Simulation summary

Crystal	Symmetry	System	Method	Surface energy γ [J/m^2]
monoclinic Mg5Ti13O30	Pm	(102) face	DFT (r2SCAN)	0.94